Calculated properties

Formula & Space group & Case & Method & Remark & Result \\
\hline
Hf5Zr & P-6m2 & (11-20) surface, 6.3 Å film & GGA-PBEsol & - & surface energy per unit area 2.00 J m-2 \\
NaCl-type sodium hydride & - & (0 0 1) facet, 12.0 Å film & rSCAN & - & E_vac − E_CBM 0.77 eV \\
rutile VO2 & P42/mnm & (100) surface, 6.8 Å film & GGA-PBEsol & - & surface energy per unit area 0.78 J m-2 \\
akimotoite (MgSiO3) & R-3 & (11-20) surface, 4.7 Å film & SevenNet-0 (machine-learned potential) & - & surface energy per unit area 1.16 J m-2 \\
ReMoNb2S8 & Pmm2 & - & r²SCAN+rVV10 & - & electronic DOS in a window of about ±0.4 eV centered on the Fermi energy 0.479 states/eV per atom \\
LuOs2 & P63/mmc & Ta substituting for Lu, 8.33% Ta & optB88-vdW & - & electronic DOS in a window of about ±0.4 eV centered on the Fermi energy 0.910 states/eV per atom \\
PtZrS4 & Imma & - & GGA-PBE & doubtful & orientationally averaged electronic relative permittivity εr,∞ 10.92 \\
Ge4Se3S & - & sheet & HSE06 hybrid DFT & - & computed widest DOS gap near the Fermi level EF 1.772 eV; computed energy gap between occupied and unoccupied states 1.772 eV \\
SiGe & Ama2 & - & GGA-PBEsol & - & E_form 0.01 eV/atom \\
Nb2TaB2 & P4/mbm & - & GGA-PBE & - & average volume per atom 12.7 Å^3/atom \\
In5P2Sb3 & Imm2 & (100) surface, 8.9 Å film & DFT-LDA & - & E_vac − E_CBM 4.07 eV \\
Ru2WTi & P4/mmm & - & GGA-PBEsol & - & average volume per atom 14.3 Å^3/atom \\
ordered YAl2.5In0.5 & I4/mmm & - & PET-MAD-S 1.6 (machine-learned potential) & - & Hill-averaged shear modulus GH 53.28 GPa; Young's modulus (Voigt–Reuss–Hill average) 126.7 GPa; ω_max(Γ) of the simulation cell 284.4 cm^-1; mixing energy relative to YAl3 and YIn3 in the Pm-3m structure 26.05 meV/atom; isotropic Poisson ratio (VRH) 0.189; longitudinal acoustic velocity (polycrystalline average) 5.604 km s⁻¹ \\
Ag2Mg & Cmcm & (0 0 1) facet, 9.5 Å film & GGA-PBE & doubtful: the k-mesh, or the interpolation on it, may be too coarse & WF 4.19 eV \\
NbVO4 & Imm2 & (1 0 0) facet, 7.9 Å film & r2SCAN meta-GGA & doubtful: it includes the strain energy of another functional's geometry & surface energy per unit area 0.58 J m-2 \\
BiSbSeS2 & - & isolated sheet & PBEsol+D3(BJ) & - & ionization energy 5.84 eV \\
Al3Ca2As3 & P4mm & - & GGA-PBE & - & electronic DOS in a window of about ±0.4 eV centered on the Fermi energy 0.264 states/eV per atom \\
ordered Ge0.75Si0.25 & R3m & V_Si (q = 0), 28-atom cell, Ge-rich & GGA-PBEsol & - & energy of formation 2.65 eV \\
AlGaInAs3 & P3m1 & - & HSE06 hybrid DFT & - & computed widest DOS gap near the Fermi level EF 1.007 eV; computed energy gap between occupied and unoccupied states 1.007 eV \\
lithium bismuthate & R-3c & (11-20) facet, 8.1 Å film & GGA-PBEsol & - & E_vac − E_CBM 6.97 eV \\
lanthanum aluminum oxide & Imma & Zn_Al, 12.5% Zn & DFT-LDA & - & cell spin magnetic moment 1 μB; maximum local spin moment 0.091 μB \\
SnSi2N4 & P2_1/m & - & PBEsol+D3(BJ) & doubtful: it includes the strain energy of another functional's geometry & E_form -0.85 eV/atom \\
Al3Ga4As7 & Cm & V_As (q = 0) (site 7 of 7), 28-atom cell, from the pure elements & PET-OMat-S (machine-learned potential) & - & energy of formation 3.05 eV \\
Li4C2PN3 & Amm2 & (1 1 0) facet, 4.0 Å film & GGA-PBEsol & - & average nearest-neighbor distance 1.574 Å; slab thickness d between the centres of the outermost atoms 3.849 Å; separation of the closest pair of atoms 1.218 Å \\